DFT results

Within HSE06, Cd2SnSiN4 (space group Pmn21) is found to have a κL along a at 300 K (HSE06, BTE) of 25.01 W/m-K, a BTE-calculated LTC along the b axis at 300 K using HSE06 of 19.49 W/m-K, a lattice thermal conductivity along the c axis at 300 K (BTE, HSE06) of 23.43 W/m-K, a phonon MFP at 50% of cumulative κL at 300 K from the HSE06 Boltzmann transport equation of 261.2 nm, a mean lattice contribution to the thermal conductivity at 300 K with all elements monoisotopic (Boltzmann equation, HSE06) of 23.96 W/m-K and a fraction of the scattering of heat-carrying phonons arising from four-phonon (4ph) processes in an HSE06 Boltzmann transport calculation at 300 K of 4.5 %.
BeSnAsP (space group Cc) was studied in HSE06, where its κL along a at 300 K (HSE06, BTE) equals 29.96 W/m-K, its BTE-calculated LTC along the b axis at 300 K using HSE06 equals 31.53 W/m-K, its lattice thermal conductivity along the c axis at 300 K (BTE, HSE06) equals 29.33 W/m-K, its phonon MFP at 50% of cumulative κL at 300 K from the HSE06 Boltzmann transport equation equals 517.9 nm, its mean lattice contribution to the thermal conductivity at 300 K with all elements monoisotopic (Boltzmann equation, HSE06) equals 33.08 W/m-K and its fraction of the scattering of heat-carrying phonons arising from four-phonon (4ph) processes in an HSE06 Boltzmann transport calculation at 300 K equals 5.8 %.
Sb2SiO5 (space group C2/c) was studied in HSE06, where its κL along a at 300 K (HSE06, BTE) equals 2.34 W/m-K, its BTE-calculated LTC along the b axis at 300 K using HSE06 equals 2.14 W/m-K, its lattice thermal conductivity along the c axis at 300 K (BTE, HSE06) equals 4.73 W/m-K, its phonon MFP at 50% of cumulative κL at 300 K from the HSE06 Boltzmann transport equation equals 6.6 nm, its mean lattice contribution to the thermal conductivity at 300 K with all elements monoisotopic (Boltzmann equation, HSE06) equals 3.06 W/m-K and its fraction of the scattering of heat-carrying phonons arising from four-phonon (4ph) processes in an HSE06 Boltzmann transport calculation at 300 K equals 12.3 %.
Ga2SiS (space group I-42d) was studied in HSE06, where its κL along a at 300 K (HSE06, BTE) equals 11.86 W/m-K, its BTE-calculated LTC along the b axis at 300 K using HSE06 equals 11.86 W/m-K, its lattice thermal conductivity along the c axis at 300 K (BTE, HSE06) equals 12.44 W/m-K, its phonon MFP at 50% of cumulative κL at 300 K from the HSE06 Boltzmann transport equation equals 168.6 nm, its mean lattice contribution to the thermal conductivity at 300 K with all elements monoisotopic (Boltzmann equation, HSE06) equals 12.21 W/m-K and its fraction of the scattering of heat-carrying phonons arising from four-phonon (4ph) processes in an HSE06 Boltzmann transport calculation at 300 K equals 9.5 %.
Within HSE06, TiV2O6 (space group Cm) (remark: without scattering by spins) is found to have a κL along a at 300 K (HSE06, BTE) of 6.63 W/m-K, a BTE-calculated LTC along the b axis at 300 K using HSE06 of 9.87 W/m-K, a lattice thermal conductivity along the c axis at 300 K (BTE, HSE06) of 8.95 W/m-K, a mean lattice contribution to the thermal conductivity at 300 K with all elements monoisotopic (Boltzmann equation, HSE06) of 8.25 W/m-K and a lattice contribution to the thermal conductivity at 300 K, maximum over all directions (Boltzmann transport, HSE06) of 9.87 W/m-K.
Within HSE06, GaAl4Sb5 (space group Imm2) is found to have a κL along a at 300 K (HSE06, BTE) of 44.79 W/m-K, a BTE-calculated LTC along the b axis at 300 K using HSE06 of 33.96 W/m-K, a lattice thermal conductivity along the c axis at 300 K (BTE, HSE06) of 39.25 W/m-K, a phonon MFP at 50% of cumulative κL at 300 K from the HSE06 Boltzmann transport equation of 775.9 nm, a mean lattice contribution to the thermal conductivity at 300 K with all elements monoisotopic (Boltzmann equation, HSE06) of 40.18 W/m-K and a fraction of the scattering of heat-carrying phonons arising from four-phonon (4ph) processes in an HSE06 Boltzmann transport calculation at 300 K of 15.0 %.
Zn3V2O8 (space group Cmce) was studied in HSE06, where its κL along a at 300 K (HSE06, BTE) equals 2.07 W/m-K, its BTE-calculated LTC along the b axis at 300 K using HSE06 equals 2.32 W/m-K, its lattice thermal conductivity along the c axis at 300 K (BTE, HSE06) equals 2.82 W/m-K, its phonon MFP at 50% of cumulative κL at 300 K from the HSE06 Boltzmann transport equation equals 19.6 nm, its mean lattice contribution to the thermal conductivity at 300 K with all elements monoisotopic (Boltzmann equation, HSE06) equals 2.41 W/m-K and its fraction of the scattering of heat-carrying phonons arising from four-phonon (4ph) processes in an HSE06 Boltzmann transport calculation at 300 K equals 11.9 %.
BiInTe (space group Pnma) was studied in HSE06, where its κL along a at 300 K (HSE06, BTE) equals 1.35 W/m-K, its BTE-calculated LTC along the b axis at 300 K using HSE06 equals 3.93 W/m-K, its lattice thermal conductivity along the c axis at 300 K (BTE, HSE06) equals 0.71 W/m-K, its phonon MFP at 50% of cumulative κL at 300 K from the HSE06 Boltzmann transport equation equals 30.5 nm, its mean lattice contribution to the thermal conductivity at 300 K with all elements monoisotopic (Boltzmann equation, HSE06) equals 2.01 W/m-K and its fraction of the scattering of heat-carrying phonons arising from four-phonon (4ph) processes in an HSE06 Boltzmann transport calculation at 300 K equals 12.6 %.
Cr2O(PO4) (space group C2/c) was studied in HSE06 (remark: without scattering by spins), where its κL along a at 300 K (HSE06, BTE) equals 11.74 W/m-K, its BTE-calculated LTC along the b axis at 300 K using HSE06 equals 6.93 W/m-K, its lattice thermal conductivity along the c axis at 300 K (BTE, HSE06) equals 7.98 W/m-K, its mean lattice contribution to the thermal conductivity at 300 K with all elements monoisotopic (Boltzmann equation, HSE06) equals 8.60 W/m-K and its lattice contribution to the thermal conductivity at 300 K, maximum over all directions (Boltzmann transport, HSE06) equals 11.76 W/m-K.
Within HSE06, α-FeSO4 (remark: without scattering by spins) is found to have a κL along a at 300 K (HSE06, BTE) of 4.69 W/m-K, a BTE-calculated LTC along the b axis at 300 K using HSE06 of 3.66 W/m-K, a lattice thermal conductivity along the c axis at 300 K (BTE, HSE06) of 3.06 W/m-K, a mean lattice contribution to the thermal conductivity at 300 K with all elements monoisotopic (Boltzmann equation, HSE06) of 3.82 W/m-K and a lattice contribution to the thermal conductivity at 300 K, maximum over all directions (Boltzmann transport, HSE06) of 4.69 W/m-K.
MgBe2Se3 (space group Cc) was studied in HSE06, where its κL along a at 300 K (HSE06, BTE) equals 20.34 W/m-K, its BTE-calculated LTC along the b axis at 300 K using HSE06 equals 19.40 W/m-K, its lattice thermal conductivity along the c axis at 300 K (BTE, HSE06) equals 19.44 W/m-K, its phonon MFP at 50% of cumulative κL at 300 K from the HSE06 Boltzmann transport equation equals 163.1 nm, its mean lattice contribution to the thermal conductivity at 300 K with all elements monoisotopic (Boltzmann equation, HSE06) equals 21.90 W/m-K and its fraction of the scattering of heat-carrying phonons arising from four-phonon (4ph) processes in an HSE06 Boltzmann transport calculation at 300 K equals 6.6 %.
Within HSE06, ZnTiN2 (space group Pna2_1) is found to have a κL along a at 300 K (HSE06, BTE) of 24.58 W/m-K, a BTE-calculated LTC along the b axis at 300 K using HSE06 of 25.27 W/m-K, a lattice thermal conductivity along the c axis at 300 K (BTE, HSE06) of 24.88 W/m-K, a phonon MFP at 50% of cumulative κL at 300 K from the HSE06 Boltzmann transport equation of 186.3 nm, a mean lattice contribution to the thermal conductivity at 300 K with all elements monoisotopic (Boltzmann equation, HSE06) of 25.64 W/m-K and a fraction of the scattering of heat-carrying phonons arising from four-phonon (4ph) processes in an HSE06 Boltzmann transport calculation at 300 K of 3.8 %.